Simulation summary

Task: estimate the HSE06 (partly with r²SCAN force constants) + T-matrix and Boltzmann transport result for substitutional I (I(Si)) in diamond cubic Si (Fd3̄m) (N_defect = 1e20 cm^-3, charge state +1, free-carrier scattering omitted) (remark: the same calculation in r2SCAN missed its lab check on dopants that give free carriers; rough, as its electronic state depends on the k-points).
Answer: lattice thermal conductivity κL at 300 K in the mass-only approximation for defect scattering 77.1 W/m·K and LTC at 300 K with the defect modelled solely by changes in interatomic force constants 75.1 W/m·K

Q: What does PBEsol (partly with r²SCAN force constants) + T-matrix and Boltzmann transport give for Sc at the Ga position (Sc(Ga)) in β-Ga₂O₃ (octahedral Ga site, neutral charge state, defect concentration 1 × 10²⁰ cm⁻³, directionally averaged) (remark: the same calculation in r2SCAN missed its lab check)?
A: The lattice thermal conductivity κL at 300 K in the mass-only approximation for defect scattering is 16.8 W/m·K and the LTC at 300 K with the defect modelled solely by changes in interatomic force constants is 16.4 W/m·K.